Calculated properties

Compound & Symmetry & Theory & Remark & Result \\
\hline
La$_{2}$NiSb$_{2}$ & P6$_{3}$/mmc & r2SCAN+rVV10 & - & barycentre of the filled part of the Sb 5s band referenced to the Fermi energy -9.12 eV; electron occupation of the 5p subshell per antimony atom 3.7; barycentre of the filled part of the Sb 5p band referenced to the Fermi energy -2.34 eV \\
PrCeNa2Se4 & #10 & r2SCAN+rVV10 & 4f levels left out & energy above the hull (EAH) 0.0 meV per atom; crystal density 4.88 g/cm³; net moment μ$_{net}$ not counting the praseodymium 4f electrons 0.00 μB per formula unit \\
Ag$_{2}$BaBiP & P4/nmm & r2SCAN+rVV10 & - & imaginary dielectric function ε$_{2}$ (interband only) at 0.5 eV 24; imaginary dielectric function ε$_{2}$ (interband only) at 0.75 eV 18; imaginary dielectric function ε$_{2}$ (interband only) at 1 eV 9.8; imaginary dielectric function ε$_{2}$ (interband only) at 1.25 eV 6.8; imaginary dielectric function ε$_{2}$ (interband only) at 1.5 eV 5.9; imaginary dielectric function ε$_{2}$ (interband only) at 2 eV 6.7 \\
AlCo$_{3}$Ga$_{2}$ & P4/mmm & r2SCAN & - & imaginary dielectric function ε$_{2}$ (interband only) at 3 eV 8.3; imaginary dielectric function ε$_{2}$ (interband only) at 5 eV 10 \\
K$_{6}$MnTe$_{4}$ & P6$_{3}$mc & r2SCAN+rVV10 & - & energy above the hull (EAH) 0.0 meV per atom; energy of cohesion 2.89 eV atom⁻¹; crystal density 3.11 g/cm³; ΔE$_{f}$ with SOC -1.153 eV atom⁻¹ \\
CoPtSi$_{4}$ & P4/mmm & r2SCAN & - & minimum Co–Si interatomic distance 2.31 Å; minimum Pt–Si interatomic distance 2.48 Å \\
Co$_{2}$Mg$_{3}$Sc$_{2}$ & Cmmm & r2SCAN & - & largest magnetic moment from the spin density integrated over an atomic sphere 1.30 μB \\
Fe$_{2}$PdRh & P4/mmm & r2SCAN & - & computed bandgap 0.00 eV \\
CF$_{5}$NS$_{2}$ & P-1 & r2SCAN+rVV10 & - & minimum C–N interatomic distance 1.22 Å; minimum C–S interatomic distance 1.54 Å; minimum S–F interatomic distance 1.58 Å \\
Al$_{2}$CrRu$_{3}$ & Cmmm & r2SCAN & - & minimum Cr–Ru interatomic distance 2.55 Å; minimum Ru–Al interatomic distance 2.57 Å \\
RhRu$_{2}$Y$_{4}$ & R-3m & r2SCAN & - & reflectance at 450 nm 43 %; reflectance at 550 nm 50 %; reflectance at 633 nm 56 %; reflectance at 650 nm 57 % \\
VNi7Sb2As2 & I4/mmm & r2SCAN & - & total magnetic moment per atom 0.07 μB per atom \\